Simulation summary

reaction MoH2(EtCp)2* → MoH(EtCp)2* + H* on Mo(110) / optB88-vdW//rev-vdW-DF2 (remark: this method puts whole depositions too far uphill) / reaction energy with each species adsorbed separately: -0.23 eV
bare NiSi(010), in the setting Pnma, whose b is the shortest axis, surface Ni atom (bonded to 4 Si, and to 2 C of the adsorbate; 0.2 Å above the adsorbate-free surface's top heavy atom) beside intact adsorbed MgCp2, coverage 0.89 per nm² / r2SCAN+rVV10 (remark: the thin slab distorts; the surface is metastable, as it has a lower form; partly dissociated, with a bond stretched by over 18%; at best metastable, as a reacted form is lower) / shortest Ni–Si bond length: 2.24 Å / longest Ni–Si bond length: 2.34 Å / minimum substrate–adsorbate bond length d(Ni–C): 2.20 Å / largest Ni(surface)–C(adsorbate) bond distance: 2.34 Å
N on O's site in amorphous In-Ga-Zn oxide (In:Ga:Zn = 4:1:1), at an O site originally bonded to In at 2.12 Å, In at 2.15 Å, In at 2.17 Å, In at 2.20 Å, Fermi level at the conduction band minimum, against ½N2 and ½O2 / HSE06 (relaxed in HSE06) (remark: a learned potential made the glass; not checked against measurements, and a related check on crystals missed; one site in one model) / formation energy of the defect in the +1 charge state: 5.42 eV / formation energy of the defect in the -1 charge state: 4.11 eV
Ru(0001), with a quarter layer of O in hcp hollows (2×2), Hf atom (bonded to 4 Cl, and to O of the surface) of intact adsorbed HfCl4, coverage 0.99 per nm² / PBEsol ΔSCF on r2SCAN+rVV10 geometries (remark: not checked against measurements; less sure for a transition metal in a compound) / Hf 4f7/2 binding energy shift relative to Hf bonded to 4 Cl in gas-phase HfCl$_{4}$, with the work function of the adsorbate-free surface added: -2.67 eV
Rb + Re system (two neutral atoms in free space), pair energy minus the sum of the isolated-atom energies, lowest state found / scalar-relativistic ωB97M-V (remark: not checked against measurements) / two-body interaction energy at 0.35 Å separation: 9419.3 eV / two-body interaction energy at 0.4 Å separation: 6467.1 eV / two-body interaction energy at 0.45 Å separation: 4561.4 eV / two-body interaction energy at 0.5 Å separation: 3247.5 eV / two-body interaction energy at 0.6 Å separation: 1704.2 eV / two-body interaction energy at 0.7 Å separation: 969.1 eV
Si$_{44}$N$_{62}$H$_{26}$ supercell representing amorphous SiN:H with 20 at% H, reaction Si-H + HBr → Si-Br + H2 of one molecule with one Si-H bond, at one 1.48 Å bond picked for a low transition state, with the attacked Si bonded to H at 1.48, N at 1.74, N at 1.75 and N at 1.78 Å, and the leaving H to 1 Si, before the molecule comes / r2SCAN+rVV10 (remark: the glass is a bond-switching model) / Bader charge on the attacked Si atom: 2.97 e / partial charge (Bader) on the leaving H: -0.66 e
reaction PtBr(CO)(g) + e⁻ → Pt(CO)⁺(g) + Br⁻(g) + e⁻ / CCSD(T)//ωB97X-D3(BJ) (remark: not checked against measurements) / thermochemical threshold E$_{th}$(0 K): 8.52 eV
GaAs, Si on the Ga site, net charge +1 e / r2SCAN + T-matrix (remark: not checked against measurements; the defect's scattering is probably a little low; a weak resonance can come from the cell's size) / resonance frequency for phonon scattering: 3.5 THz
In$_{2}$O$_{3}$ in the amorphous phase, In atom (bonded to 6 O; 2.79 Å from the defect) at interstitial H (charge +1; as a hydroxyl; nearest metals In at 2.6 Å, In at 2.7 Å, In at 2.8 Å, In at 2.9 Å and In at 3.1 Å) / r²SCAN (remark: not checked against measurements; a learned potential made the glass; without the cell's charged background, about 0.2 eV higher per unit of positive charge; with the core hole its sign may differ) / initial-state In 1s core-level binding energy shift relative to the In average in the defect-free film: -0.06 eV / change in the atom's initial-state In 1s binding energy on introducing the defect: 0.23 eV
gas-phase reaction Ir(iPr-amd)(chd) → Ir(chd) + iPr-amd, chd: 1,3-cyclohexadiene, iPr-amd: N,N'-diisopropylacetamidinato / PBE0-D3(BJ) (remark: not checked against measurements) / bond dissociation enthalpy at 298 K: 484.3 kJ/mol / ΔS$_{rxn}$ at 298 K and 1 bar: 214 J/(mol K)
phosphorus-doped oxide (PSG) with 1 P per 8 Si (Si$_{32}$P$_{4}$O$_{74}$ cell), one CH4 molecule, energetically preferred site in one glass model, centered 3.19 Å from the nearest atom of the unperturbed network, closest approach H–O at 2.63 Å / rev-vdW-DF2 on r2SCAN+rVV10 geometries (remark: not checked against measurements; the glass is a bond-switching model) / ΔE$_{sol}$ (free gas → dissolved state, negative if exothermic): -0.32 eV
ZnInGaO$_{4}$ in #160, Zr on the In site, ordered approximant, net defect charge +1 e / GGA-PBEsol (remark: its small supercell probably lowers the symmetry) / separation between the zirconium atom and each of its 3 nearest oxygen atoms: 2.10 Å / stretching force constant between zirconium and each of its 3 nearest oxygen atoms: 6.1 eV/Å² / distance from Zr to each of its 4th through 6th closest O neighbors: 2.19 Å / Zr–O stretching force constant for the 4th to 6th nearest O atoms: 2.2 eV/Å² / interatomic distance r(Zr–O) to the 7th closest O atom: 2.54 Å / k$_{stretch}$(Zr–O) for the 7th nearest O: -1.8 eV/Å²
amorphous In-Zn oxide (In:Zn = 2:1), In atom (neighbours O at 2.04, 2.11, 2.21 and 2.36 Å; H at 1.82 Å; nearest metal Zn at 3.10 Å; 1.82 Å from the defect) at interstitial H (charge -1; as H on metal; nearest metals In at 1.8 Å, In at 2.1 Å, In at 2.7 Å, Zn at 3.1 Å and Zn at 3.4 Å) / r2SCAN ΔSCF (remark: not checked against measurements; a learned potential made the glass; usually not the lowest form at this charge; without the cell's charged background, about 0.2 eV higher per unit of positive charge) / In 3d chemical shift in binding energy, referenced to the average of all In sites in the defect-free film: 0.23 eV
c-BN, Cl on the N site / r2SCAN with HSE06 band edges (remark: an unsure finite-size correction) / zero-phonon line (ZPL) for hole capture at q = +1: 4.54 eV / lattice reorganization energy λ (h⁺ capture, initial q = +1): 0.95 eV / average phonon energy for hole capture in charge state +1: 108 meV / S (Huang–Rhys, lower bound) for h⁺ capture at q = +1: 8.8 / classical activation barrier to radiationless hole capture at a centre of charge +1: 3.37 eV / photoluminescence linewidth at 300 K for recombination of a valence-band hole with the defect in charge state +1: 0.77 eV
OH-functionalized amorphous SiO$_{2}$ at 4.1 OH/nm², etch step (*O)SiF3 + H2(g) → *OH + SiHF3(g) (H2 breaking the last Si-O back bond; once the site has reacted with 2 HF), initial coordination shell of the reacting Si: 3 F at 1.56, 1.57 and 1.57 Å plus 1 O at 1.60 Å, scissile bond 1.60 Å, supercell area 1.45 nm² / RPBE//r2SCAN+rVV10 (remark: r2SCAN+rVV10 missed its lab check on barriers; one patch of a glass that a learned potential made; one site of one small amorphous model; the surface is metastable, as it has a lower form) / intrinsic activation barrier (referenced to the adsorbed reactants): 2.42 eV / saddle-point energy relative to the separated-reactant asymptote: 2.44 eV / reverse activation energy relative to the adsorbed products: 1.69 eV
zinc blende SiC, Na on the Si site, uncharged, 3 unpaired e⁻ / r²SCAN / separation between the sodium atom and each of its 4 nearest carbon atoms: 2.20 Å / stretching force constant between sodium and each of its 4 nearest carbon atoms: 5.4 eV/Å²
ionizing electron–Ga(PH$_{3}$) collision yielding PH$_{3}$⁺ + Ga + 2e in the gas phase / CCSD(T)//ωB97X-D3(BJ) (remark: not checked against measurements) / thermochemical threshold E$_{th}$(0 K): 9.97 eV
the gas-phase reaction PbF → Pb + F / a collision-limit estimate on ωB97M-V//PBE0-D3(BJ) (remark: not checked against measurements; spin-orbit coupling is treated only roughly) / common logarithm of an upper bound on the high-pressure-limit rate constant in s⁻¹ at 200 °C: -28.7 / common logarithm of an upper bound on the high-pressure-limit rate constant in s⁻¹ at 300 °C: -21.2 / common logarithm of an upper bound on the high-pressure-limit rate constant in s⁻¹ at 400 °C: -15.9
oxygen vacancy near the HfO$_{2}$/Si(001) interface, interface no. 2, lower (001) face of Si/amorphous HfO$_{2}$, 5.2 Å from the interface into the HfO$_{2}$, site coordinated by 3 Hf / TASK (remark: one site in one model; one charge is only metastable; the glass itself may hold the carrier; the same calculation in HSE06 missed its lab check) / +1/0 CTL with respect to the VBM of Si: 1.06 eV
cyclo[CH(SiCl$_{2}$)CHCHCHCH]* → cyclo[CH(SiCl)CHCHCHCH]* + Cl* on Si-terminated C54-TiSi$_{2}$(111) / harmonic transition-state theory on optB88-vdW//rev-vdW-DF2 (remark: the same calculation in rev-vdW-DF2 missed its lab check on barriers) / log10 of the forward rate coefficient in s⁻¹ at 200 °C: 10.9 / log10 of the forward rate coefficient in s⁻¹ at 300 °C: 11.3 / log10 of the forward rate coefficient in s⁻¹ at 400 °C: 11.5 / log10 of the reverse rate coefficient in s⁻¹ per surface site at 300 °C, for unit coverages of the reacting species: 12.2
bare Al(111), Cl atom (in Cl3MoO; bonded to Mo, and to Al of the surface; one of 3 alike) of the adsorbed product of the step MoOCl4 → MoOCl3* + Cl*, coverage 0.91 per nm² / RPBE ΔSCF on r2SCAN+rVV10 geometries (remark: not checked against measurements; the product may have lower forms) / Cl 2p3/2 core-level shift (CLS) from Cl bound to Mo in gas-phase MoOCl$_{4}$ after conversion to the vacuum scale by adding the adsorbate-free surface's work function: -2.80 eV
a-InGaZnO (In:Ga:Zn = 2:1:1) with one O atom replaced by N, O site, d(Ga–O) = 1.86, 1.90 Å and d(In–O) = 2.05 Å in the defect-free cell / HSE (remark: a learned potential made the glass; not checked against measurements, and a related check on crystals missed; a single hole may be bound too weakly; one site in one model) / effective Hubbard correlation energy U of the defect: 0.90 eV
Au_3/TiC(100) (clean surface), lowest in energy among the heaped or upright isomers / r2SCAN+rVV10 / shortest Au-Au distance in the cluster: 2.61 Å / d$_{min}$ to surface C: 2.06 Å / net Bader charge of the cluster: -0.34 e / net spin magnetisation of the cluster by Hirshfeld partitioning: 0.0 μ_B / adhesion energy relative to the free cluster frozen in its supported geometry (positive = bound): 5.28 eV
splitting of surface-bound Al(CH$_{3}$CH(CH$_{2}$)CH$_{3}$)2(Me-amd) into the adsorbates Al(CH$_{3}$CH(CH$_{2}$)CH$_{3}$)2 and Me-amd on Al$_{3}$Sc(111) terminated by a mixed Al–Sc layer, Me-amd: N,N'-dimethylacetamidinate / optB88-vdW//rev-vdW-DF2 (remark: the same calculation in rev-vdW-DF2 missed its lab check) / intrinsic activation energy of the surface step, from the adsorbed reactant: 0.25 eV / E$_{a}$,app (from the gas-phase reactant): -1.45 eV
Rh + Pt system (two neutral atoms in free space), lowest state found, a positive value means Pt is the positive end of the dipole / scalar-relativistic r2SCAN / permanent dipole moment (PDM) at R = 0.4 Å: -0.46 D / permanent dipole moment (PDM) at R = 0.45 Å: -0.31 D / permanent dipole moment (PDM) at R = 0.5 Å: -2.72 D / permanent dipole moment (PDM) at R = 0.6 Å: 1.08 D / permanent dipole moment (PDM) at R = 0.7 Å: -1.89 D / permanent dipole moment (PDM) at R = 0.8 Å: -1.24 D
gaseous C6H5Br, name: bromobenzene / CCSD(T)//ωB97X-D3(BJ) (remark: not checked against measurements; spin-contaminated) / anion vertical detachment energy: 2.25 eV
a-InGaZnO (In:Ga:Zn = 1:3:2) with one O atom replaced by N, oxygen position formerly bound to one gallium (1.82 Å) and three zinc atoms (1.99, 2.00, 2.02 Å) / r²SCAN (remark: a learned potential made the glass; not checked against measurements, and a related check on crystals missed; a single hole may be bound too weakly; one site in one model) / effective Hubbard correlation energy U of the defect: 0.24 eV
In-Ga-O in the amorphous phase (In:Ga at. ratio 2:1), In atom (bonded to 6 O at 2.08 to 2.27 Å), pristine structure from quench run 2 / r²SCAN (remark: such values missed their lab check, which had only other elements; a learned potential made the glass) / nuclear quadrupole interaction constant C_Q(¹¹⁵In): -192 MHz / η (EFG): 0.28
GaN, Ge on the N site, charge +1, spin 1, about C3v symmetry, nucleus: N with 4 Ga at 1.92 to 1.97 Å, 3.24 Å from the atom with the most spin, mean of 6 alike / PBEsol on HSE06 geometries / ¹⁴N isotropic hyperfine coupling constant: 5.32 MHz / dipolar hyperfine coupling T of ¹⁴N (A∥ = A$_{iso}$ + 2T): 2.17 MHz / ¹⁴N NQCC: 0.34 MHz / Voronoi spin population of the atom: 0.086 electrons
β-Si$_{3}$N$_{4}$ in #176, vacant N site paired with H in an interstitial position, charge +1, spin 1/2, on the N site with 3 Si at a mean 1.73 Å, about Cs symmetry, nucleus: N with 3 Si at 1.69 to 1.74 Å, 3.16 Å from the atom with the most spin / PBEsol on HSE06 geometries (remark: this charge is never the stable one) / ¹⁴N isotropic hyperfine coupling constant: 23.2 MHz / dipolar hyperfine coupling T of ¹⁴N (A∥ = A$_{iso}$ + 2T): 3.78 MHz / ¹⁴N NQCC: -1.92 MHz / Voronoi spin population of the atom: 0.080 electrons
a Si vacancy near the interface of Si4O5N2 on Si(001), 8.9 Å into the Si from interface 2, at a site bonded to 4 Si / HSE (remark: one site in one model; a nearby site is lower; a lower state of another sort isn't counted; the defect moves or rebonds away from this site; a broken-symmetry spin state; this method missed its lab check) / effective U for charge state -1: 0.26 eV
adsorbed CCH$_{2}$OH on Ir(111) / RPBE//rev-vdW-DF2 (remark: the same calculation in rev-vdW-DF2 missed its lab check) / formation energy referenced to gas-phase CH$_{4}$, H$_{2}$O and H$_{2}$: 2.53 eV